Computed values

Nb$_{5}$Tl in Cmmm by HSE06 => density of states N(E) averaged over approximately E$_{F}$ ± 0.4 eV 0.643 states/eV per atom
InSc$_{6}$Zn in P4/mmm, $\mathrm{B_{i}}^{0}$, 32-atom host supercell by GAM (remark: doubtful: the cell, or its vacuum, may be too small for this result) => density of states N(E) averaged over approximately E$_{F}$ ± 0.4 eV 1.217 states/eV per atom
FeIr$_{5}$ in P4/mmm, $\mathrm{Mn_{Fe}}$, 1 out of 8 by PBEsol => density of states N(E) averaged over approximately E$_{F}$ ± 0.4 eV 0.988 states/eV per atom, net spin magnetization integrated over the cell 0.042 Bohr magnetons, maximum local spin moment 2.253 Bohr magnetons
Mo$_{3}$Re$_{2}$S$_{10}$ in Cm, $\mathrm{v_{Mo}}^{0}$ (site 2 of 3), 30-atom host supercell by rev-vdW-DF2 (remark: doubtful: the average over energy may be far from the value at the Fermi level itself, and can even change the other way) => density of states N(E) averaged over approximately E$_{F}$ ± 0.4 eV 0.195 states/eV per atom
CoGaRuSi in F-43m by r2SCAN+rVV10 => density of states N(E) averaged over approximately E$_{F}$ ± 0.4 eV 0.436 states/eV per atom
InPd$_{14}$Zr in P4/mmm, $\mathrm{v_{Pd}}^{0}$ (site 1 of 5), 32-atom host supercell by LDA => density of states N(E) averaged over approximately E$_{F}$ ± 0.4 eV 1.088 states/eV per atom
Ag$_{2}$Al$_{2}$Cu in Imm2 by LDA => density of states N(E) averaged over approximately E$_{F}$ ± 0.4 eV 0.304 states/eV per atom
K2VBr6 in Fm-3m, neutral V vacancy, 36-atom cell by PBEsol+SOC => density of states N(E) averaged over approximately E$_{F}$ ± 0.4 eV 0.818 states/eV per atom, net spin magnetization integrated over the cell 1.875 Bohr magnetons, maximum local spin moment 0.703 Bohr magnetons, max. abs. orbital moment on a single atom 0.085 Bohr magnetons
GaPt$_{4}$Si in P4/mmm, $\mathrm{Ge_{Ga}}$, 1 out of 4 by r2SCAN+SOC (remark: doubtful) => density of states N(E) averaged over approximately E$_{F}$ ± 0.4 eV 0.232 states/eV per atom
Mo6PtAg in Pm-3 by WC => density of states N(E) averaged over approximately E$_{F}$ ± 0.4 eV 0.939 states/eV per atom
BaPd$_{2}$SbSn in P-1, $\mathrm{Sr_{Ba}}$, 1 out of 6 by vdW-DF3-opt1 => density of states N(E) averaged over approximately E$_{F}$ ± 0.4 eV 0.507 states/eV per atom
MoS$_{8}$TaW$_{2}$ in P1, $\mathrm{S_{W}}^{0}$ (site 1 of 2), 24-atom host supercell by r2SCAN+SOC => density of states N(E) averaged over approximately E$_{F}$ ± 0.4 eV 0.157 states/eV per atom
L10 RhV, $\mathrm{Ni_{Rh}}$, 1 out of 16 by r2SCAN => density of states N(E) averaged over approximately E$_{F}$ ± 0.4 eV 1.019 states/eV per atom
Bi$_{5}$Hf$_{4}$Sb$_{3}$ in Fmm2 by HSE12s+SOC (remark: doubtful) => density of states N(E) averaged over approximately E$_{F}$ ± 0.4 eV 0.305 states/eV per atom
NbO-type NW by PBEsol => density of states N(E) averaged over approximately E$_{F}$ ± 0.4 eV 0.295 states/eV per atom
CN$_{3}$Y$_{8}$ in R-3m by r2SCAN+SOC => density of states N(E) averaged over approximately E$_{F}$ ± 0.4 eV 0.679 states/eV per atom